First-principles data

We ran r2SCAN+U+rVV10 on rhombohedral Fr3Co2Cl8 (R-3m) and found that its unsigned on-site spin magnetic moment (Co, w/ SOC) is 2.72 μB.

When hexagonal SmCo3B2 (P6/mmm) is calculated with DFT-r2SCAN, the density of states at the Fermi energy is 0.34 per eV per atom.

When monoclinic Ca2Fe2As2N (C2/m) is calculated with DFT-r2SCAN, the C44 is 37.3 GPa, the C55 is 45.1 GPa, the C66 is 37.9 GPa, the C15 is -3.5 GPa, the C25 is 15.2 GPa and the C35 is -8.5 GPa.

We ran DFT-r2SCAN on monoclinic Ba3Ga2Al4 (C2/m) and found that its interband ε2 at 3 eV is 13 and its interband ε2 at 5 eV is 5.7.